{"compound": "Zn3CdO4", "space_group": "Pm-3m", "method": "LDA", "formation energy from the elements [eV/atom]": -1.39}
{"compound": "Lu₂TeH₄", "space_group": "R3̄m", "method": "mBEEF", "remark": "doubtful: the cell isn't fully relaxed", "formation energy from the elements [eV/atom]": -0.75}
{"compound": "BaIrRh", "space_group": "Imma", "method": "optB88-vdW", "remark": "doubtful: it includes the strain energy of another functional's geometry", "formation energy from the elements [eV/atom]": -0.23}
{"compound": "CsK₂Co₃Se₆", "space_group": "C2/m", "method": "LDA", "formation energy from the elements [eV/atom]": -0.58}
{"compound": "RuRh₂In₂Ga", "space_group": "I4/mmm", "method": "PBEsol", "formation energy from the elements [eV/atom]": -0.35}
{"compound": "Ba₂Ru", "space_group": "P6₃mc", "method": "PET-OMat-S (machine-learned potential)", "remark": "doubtful: it relaxed to a cell whose proportions differ from the given one's by over 8%", "formation energy from the elements [eV/atom]": 0.56}
{"compound": "Ag2GeTe2S", "space_group": "Cmc21", "method": "LDA", "remark": "doubtful: it includes the strain energy of another functional's geometry", "formation energy from the elements [eV/atom]": -0.02}
{"compound": "CsBaSrO₆I", "space_group": "R3", "method": "SCAN+rVV10", "remark": "doubtful: it includes the strain energy of another functional's geometry", "formation energy from the elements [eV/atom]": -1.98}
{"compound": "chalcopyrite AuInTe₂", "method": "r2SCAN+rVV10", "remark": "doubtful: it includes the strain energy of another functional's geometry", "formation energy from the elements [eV/atom]": -0.25}
{"compound": "Hg₂ZnSeTe₂", "space_group": "Imm2", "method": "LDA", "formation energy from the elements [eV/atom]": -0.25}
{"compound": "Hf3TiSn2", "space_group": "Fmm2", "method": "PET-OMat-S (machine-learned potential)", "formation energy from the elements [eV/atom]": -0.23}
{"compound": "Sc3Ir3Rh3Al2Ga", "space_group": "Imm2", "method": "AM05", "remark": "doubtful: it includes the strain energy of another functional's geometry", "formation energy from the elements [eV/atom]": -0.97}
{"compound": "HfAu₂Zn", "space_group": "P4/mmm", "method": "MACE-MPA-0 (machine-learned potential)", "formation energy from the elements [eV/atom]": -0.39}
{"compound": "Al₄NP₃", "space_group": "P3m1", "method": "PBEsol", "formation energy from the elements [eV/atom]": -0.57}
{"compound": "MgZnY", "space_group": "P-62m", "method": "WC", "formation energy from the elements [eV/atom]": -0.08}
{"compound": "BaMgPd₂Cd₂", "space_group": "P3̄m1", "method": "rSCAN", "remark": "doubtful: it includes the strain energy of another functional's geometry", "formation energy from the elements [eV/atom]": -0.47}